formula; functional; remark; rate per path of hopping in the second easiest direction (25 °C) [s⁻¹]; rate per path of hopping in the second easiest direction (100 °C) [s⁻¹]; rate per path of hopping in the second easiest direction (250 °C) [s⁻¹]; rate per path of hopping in the second easiest direction (400 °C) [s⁻¹]
single Ru atom adsorbed on W(211); transition-state theory on PBEsol; the same calculation in r2SCAN+rVV10 missed its lab check on barriers; 8.4e-23; 6.5e-16; 4.7e-08; 0.0011
Ni monomer on bare AlN(10-10); transition-state theory on HSE06//r2SCAN+rVV10 with r2SCAN+rVV10's prefactor; "the same calculation in r2SCAN+rVV10 missed its lab check on barriers; assumes that the spin changes freely along the path; functionals disagree on its spin"; 3.2e-10; 1e-05; 1.5; 1100